A freestanding 1.8 nm thick membrane with (110) surface orientation, made of Pt [Fm-3m] (13 monolayers, 300 K, transport along [1-10]) was studied in r²SCAN on rescaled PBEsol geometries (remark: not checked against measurements), where its width-normalized ballistic conductance at ΔEF = -0.2 eV equals 41.7 G₀/nm, its width-normalized ballistic conductance at ΔEF = -0.1 eV equals 44.3 G₀/nm, its width-normalized ballistic conductance at ΔEF = +0.1 eV equals 36.7 G₀/nm and its width-normalized ballistic conductance at ΔEF = +0.2 eV equals 31.8 G₀/nm.

Within ωB97M-V/SMD//B3LYP-D4, the second transition state in the aqueous cleavage of the Si-C bond of Si(CH2SiH3)(OH)2-CH2SiH3 (a cluster model of SiC or SiCO) by HF (3 further explicit waters, etchant at 1 mol/L, dissociative path; at this point: 2 H transfers) is found to have an IAO charge on the central Si atom of 1.76 e and a charge of the departing C atom in the intrinsic atomic orbital basis of -0.89 e.

Within transition-state theory on rev-vdW-DF2//r²SCAN+rVV10, the reaction [CH3O3S]* + Hf(NMe2)4 → NMe2* + [CH3O3S]Hf(NMe2)3 (Hf(NMe2)4 = tetrakis(dimethylamido)hafnium) at a full inhibitor layer of methanesulfonic acid (bound by MeSO3H + OH* → CH3SO3* + H2O; 3.4 per nm²), less one molecule per cell, on amorphous SiO2 with 4.1 OH per nm² (1.45 nm² cell, gas at 10 Pa) (remark: not checked against measurements; a higher saddle may lie on the way; an unconfirmed saddle; one patch of a glass that a learned potential made; the separated products may be too high; the slab has a lower form; with estimated vibrations) is found to have a log10 of the net rate per site in s⁻¹ at 150 °C, for this reaction in the absence of competing ones of -2.2, a log10 of the net rate per site in s⁻¹ at 250 °C, for this reaction in the absence of competing ones of -2.6 and a log10 of the net rate per site in s⁻¹ at 350 °C, for this reaction in the absence of competing ones of -2.9.

Within ωB97M-V//ωB97X-D3(BJ), the W(C6H6)(CO)2⁻ + CO⁺ ion-pair channel of gas-phase W(C6H6)(CO)3 under electron impact (remark: not checked against measurements) is found to have a thermochemical threshold Eth(0 K) of 15.34 eV.

Within DFT (r2SCAN), the 11 O atoms (those within 4 Å of the defect) at an O vacancy (charge 0; the missing O was bonded to 1 In, 1 Ga and 1 Zn; nearest metals Zn at 2.2 Å, In at 2.2 Å, Ga at 2.6 Å, Zn at 3.2 Å and Zn at 3.3 Å) in low-density amorphous InGaZnO4 (5.53 g/cm³) (remark: not checked against measurements; a learned potential made the glass; it may ionize in a larger cell) is found to have an average initial-state O 1s core-level binding energy shift relative to the same atoms in the defect-free structure of 0.06 eV.

the transition state of the gas-phase ligand exchange SiCl4 + AlH3 → SiHCl3 + AlH2Cl (singlet path, step 2 of 2) was studied in ωB97X-D3(BJ), where its Al–Cl distance (bond formed in the reaction) equals 2.24 angstrom and its bond order (Mayer) of the Al–Cl bond formed on going from reactants to products equals 0.71.

A surface Co atom (bonded to 7 Si, and to B of the adsorbate; 0.5 Å below the adsorbate-free surface's top heavy atom) beside reacted BCl3 (split into BCl2 (on Co and Si) and Cl (on Co and Si)) on uncovered (111) face of CoSi2 with a terminal silicon–cobalt–silicon trilayer (surface coverage 0.91 nm⁻²) was studied in PBEsol ΔSCF on r²SCAN+rVV10 geometries (remark: its lab check passed, but had no case like this; other products may be lower), where its Co 2p3/2 binding energy shift relative to the substrate peak equals 0.26 eV.

HCl adsorbed on fluorinated anatase TiO2(001), with 4.7 terminal F per nm² (not dissociated, surface concentration 0.78E14 cm-2) was studied in ωB97M-V//r²SCAN+rVV10 (remark: not checked against measurements; the real surface's reconstruction is left out), where its electronic adsorption energy ΔE_ads, exothermic negative equals -0.36 eV.

Within DFT (r2SCAN), wurtzite Al0.67Sc0.33N co-doped with Mg on 4.17% of cation sites and O on 4.17% of anion sites (stress-free, one Al30Sc16Mg2N46O2 SQS, homogeneous ferroelectric reversal along the path through the layered-hexagonal nonpolar reference) (remark: not checked against measurements) is found to have a polarization switching barrier of 78.6 meV per formula unit and a ΔE(reversed − initial), same dopant site occupancy of 5.8 meV per formula unit.

P replacing Si neighboring H in an interstitial position in sinoite (Si2N2O) (charge 0, C1 symmetry, local vibrational mode: the 4th highest of 4, mainly a stretch of N-P, in a phonon gap) was studied in DFT (r2SCAN), where its mode kinetic energy fraction on N at 1.71 Å from the defect's P equals 0.38, its mode kinetic energy fraction on N at 1.70 Å from the defect's P equals 0.23 and its mode kinetic energy fraction on the defect P equals 0.11.

the H-transfer step from adsorbed SiH3Br to the Mo(111) surface, SiH3Br* → SiH2Br* + H* was studied in rev-vdW-DF2 (remark: this method missed its lab check; it probably has a faster way to split), where its Ea from the adsorbed reactant equals 0.03 eV and its apparent activation energy relative to the gas-phase reactant equals -2.05 eV.

Within RPBE at r²SCAN's lattice, Hf replacing Si neighboring O replacing N in beta-Si3N4 [P63/m] (charge -3, C1 but nearly Cs symmetry, atom: the defect's O, with 1 Si and 1 Hf as neighbours) is found to have a highest local vibrational mode (LVM) frequency with only this atom allowed to move of 703 cm⁻¹.